Within DFT-LDA, an aluminum dopant on a silicon site (Al_Si) in rhombohedral MgSiTe3 in R3m (on 1 of 7 sublattice sites) is found to have an average DOS within approximately ±0.4 eV of the Fermi level of 0.516 states/eV per atom.

A sheet of orthorhombic iron(III) oxychloride (FeOCl) in Pmmn (2-layer) was studied in rev-vdW-DF2, where its net magnetization equals 1.31 μB per atom.

Within DFT (PBEsol), orthorhombic Ga2Al2Sb3As in Fmm2 is found to have a volume of 27.3 A^3/atom.

Within PBE+D3(BJ), a sheet of LiBiCl2Br2 in Cmmm (5 layers) is found to have a VBM depth below vacuum of 6.78 eV.